DFT results

Within PBEsol, NiMnF4 [Cmmm] (+2% (001) biaxial strain, out-of-plane dimension fixed) is found to have a mean distance to the nearest neighbour of 2.051 Å, a shortest distance from Ni to its first shell of neighbours of 2.039 Å and a longest distance from Ni to its first shell of neighbours of 2.046 Å. NiCo [P4/nmm] was studied in PBEsol, where its computed band gap equals 0.00 eV. Within PBEsol, ScSi2TaO8 [I-4m2] (+1.5% biaxial strain in the (110) plane, other dimensions held) is found to have a mean distance to the nearest neighbour of 1.719 Å, a shortest distance from Si to its first shell of neighbours of 1.645 Å and a longest distance from Si to its first shell of neighbours of 1.646 Å. Zr4S2Se3Te3 [P3m1] was studied in r2SCAN+rVV10, where its volume equals 26.9 Å³ per atom. Within PBEsol, magnetite (Fe3O4) ((001) in-plane biaxial strain of -1.6%) is found to have a computed band gap of 0.00 eV. Within LDA+U, MnSeO4 [Cmcm] (spins alternating (001) planes) is found to have a largest spin moment on one atom of 4.545 μB. When MnSeO4 (α, NiSO4 type, Cmcm) is measured, the ordered moment is 4.76 μB (for Mn, 5 K, neutron diffraction). Bi3SbTe6 [Pm] was studied in rev-vdW-DF2, where its computed band gap equals 0.20 eV. SnGe2N4 [Imma] ((001) in-plane biaxial strain of +1%) was studied in r2SCAN+rVV10, where its electron effective mass equals 0.17 electron masses.